Calculated properties

r2SCAN meta-GGA gives PrAlGeH (space group P4/nmm) a shear modulus μ of 34 GPa and a Young's modulus (Y) of 89 GPa.
r2SCAN meta-GGA predicts that CoNiPt$_2$ (space group P4/mmm) has a shear modulus μ of 105 GPa and a Young's modulus (Y) of 272 GPa.
r²SCAN with independent particles and HSE06's gap, where absorption reaches 1 per μm gives In2Mo3O12 (space group Pbcn) an E(α = 1 μm⁻¹) of 5.58 eV.
a fit to the RPA's screening (on r²SCAN's bands) predicts that In2SiTe6 (space group C2/c) has an inverse screening length of 1.09 Å⁻¹.